First-principles data

| Formula | Symmetry | Case | Method | Remark | Substitution energy [eV] |
|---|---|---|---|---|---|
| MgTiCu4 | F-43m, no. 216 | Zr at the Ti position (Zr(Ti)), 1 out of 4 | r2SCAN+SOC | - | -0.5 |
| In4P2AsSb | I-4, no. 82 | Ge at the As position (Ge(As)), 1 out of 5 | PET-OMat-S (machine-learned potential) | - | 1.0 |
| Zr6CoSi2 | P31m, no. 157 | Zn at the Co position (Zn(Co)), 1 out of 6 | HSE06 | - | -0.5 |
| La2IrPt3Si4 | P-4m2, no. 115 | Ga at the Pt position (Ga(Pt)) (4-fold site), 1 out of 12 | r2SCAN+rVV10 | - | 1.5 |
| Cd5STe4 | Cm, no. 8 | P at the Te position (P(Te)) (site 4 of 4), 1 out of 12 | PBEsol | - | 1.4 |
| Co2AuSn4 | R-3m, no. 166 | Cu at the Co position (Cu(Co)), 1 out of 8 | rMS-RPBEl | doubtful: it includes the strain energy of another functional's geometry | 0.0 |
| Li2ZnSnSe4 | Pc | Na substituting for Li (site 1 of 2), 1 in 8 | PET-OMat-S (machine-learned potential) | - | 0.4 |
| copper | Fm-3m, no. 225 | substitutional Sn atom (Sn(Cu)), 1 out of 27 | PET-MAD-S 1.6 (machine-learned potential) | - | 0.6 |
| In6NP2As3 | P1 | Se substituting for As (site 1 of 3), 1 in 12 | rev-vdW-DF2 | doubtful: it includes the strain energy of another functional's geometry | -0.9 |
| InSbSe2 | R-3m, no. 166 | P at the Se position (P(Se)), 1 out of 14 | r²SCAN | - | 0.8 |
| alpha-arsenic tritelluride | C2/m, no. 12 | vanadium at the As position (6-fold site), 1 out of 12 | r2SCAN+rVV10 | - | -1.3 |
| orthorhombic silicon diselenide | - | Cu at the Si position (Cu(Si)), 1 out of 12 | PET-OMat-S+D3(BJ) (machine-learned potential) | - | 2.8 |
| beta-Ti3Au | Pm-3n | Pt substituting for Ti, 1 in 24 | HSE06 | - | -1.4 |
| Sn4GeS4Se | Cm, no. 8 | Sb at the Sn position (Sb(Sn)) (site 1 of 4), 1 out of 12 | r²SCAN | doubtful: it includes the strain energy of another functional's geometry | 1.2 |
| Ca3Mg4Sc | P4/mmm, no. 123 | Eu at the Ca position (Eu(Ca)) (next to 5 Ca, 8 Mg and 1 Sc), 1 out of 12 | PET-OMat-S (machine-learned potential) | - | 0.0 |
| LiBa2RuO6 | Fm-3m | Ca substituting for Ba, 1 in 8 | MS0 | doubtful: it includes the strain energy of another functional's geometry | 0.8 |